First-principles data

Compound & Case & Functional & Remark & Mean energy of the second-lowest minority-spin niobium d level in the conduction band above the valence band maximum [eV] & Lower edge of the second-lowest minority-spin Nb d band in the conduction band relative to the VBM [eV] & top of the second-lowest minority-spin Nb d state within the conduction band, measured from the VBM [eV] & Electron occupancy of the next-to-lowest minority-spin Nb d level lying in the conduction band [%] & Percentage of the second-lowest minority-spin Nb d level in the conduction band localized on Nb [%] \\
\hline
HfS$_2$:Nb (space group P-3m1) with Nb substituting 11.1% of Hf, [Nb_Hf] = 1.7×10²¹ cm⁻³ & bulk layered host at its undoped r2SCAN+rVV10 lattice constants, regularly spaced neutral dopants, without spin-orbit effects & HSE06 on r2SCAN+rVV10 geometries & not checked against measurements; its carriers are neither clearly free nor bound & 3.84 & 3.79 & 3.89 & 0.0 & 36 \\